First-principles data

Crystal & Symmetry & Case & Functional & Remark & Result \\
\hline
tetragonal barium metatitanate & P4mm & barium-site gadolinium, in the growth that favours it most, with chemical potentials relative to the elements of -1.69 eV for Gd and -1.16 eV for Ba & r2SCAN with HSE06 band edges & the perfect host is probably unstable at 0 K; the guest's 4f shell is frozen; not checked against measurements & defect formation energy of the +1 charge state for E$_{F}$ at the valence band edge -3.13 eV; formation energy for E$_{F}$ in the middle of the band gap -1.48 eV \\
YAl$_{3}$N$_{4}$ & Cm & aluminum-site rhodium, an ordered alloy, on the 2a site with 4 N neighbours at a mean 1.95 Å, in the growth that favours it most, with chemical potentials relative to the elements of -0.1 eV for Rh and -2.23 eV for Al & r2SCAN with HSE06 band edges & the host itself is unstable; the chemical potentials are unsure; an unsure finite-size correction; not checked against measurements & defect formation energy of the -4 charge state for E$_{F}$ at the valence band edge 16.54 eV \\